DFT results

Within HSE06 ΔSCF on r²SCAN+rVV10 geometries, a C atom (in C3H9OSi; bonded to 3 H and Si) of the adsorbed product of the step O-H* + SiHMe(OEt)2 → O-SiHMe(OEt)* + EtOH on a-SiO2 (4.1 OH/nm²) (surface coverage 0.69 nm⁻²) (remark: not checked against measurements; one small patch, and a learned potential made the glass; the surface is metastable, as it has a lower form; the product may have lower forms) is found to have a core-level C 1s binding-energy shift (relative to C bonded to 3 H and Si in gaseous SiHMe(OEt)2) of -0.03 eV. A C atom (bonded to 2 C and 2 Co) of intact adsorbed dicobalt hexacarbonyl tert-butylacetylene on hydroxylated monoclinic HfO2(-111) surface (2.3 terminal OH/nm², 2.3 bridging OH/nm²) (surface coverage 0.76 nm⁻²) was studied in PBEsol ΔSCF on r²SCAN+rVV10 geometries (remark: not checked against measurements; less sure, as electrons probably drifted into a level that the hole pulls down), where its core-level C 1s binding-energy shift (relative to C bonded to 2 C and 2 Co in gaseous CCTBA) equals -0.23 eV.